Computed values

[r2SCAN+rVV10] Cu2Te2Y5 in Cmce: ΔE for the lowest-energy site swap of two unlike atoms = 1.05 eV
[r2SCAN+rVV10] Bi4CdLa2 in P-4m2: ΔE for the lowest-energy site swap of two unlike atoms = 1.31 eV
[DFT-r2SCAN] MoRh6Sn in P4/mmm: ΔE for the lowest-energy site swap of two unlike atoms = 0.62 eV
[DFT-r2SCAN] RuSi2 in Cmce: ΔE for the lowest-energy site swap of two unlike atoms = 2.90 eV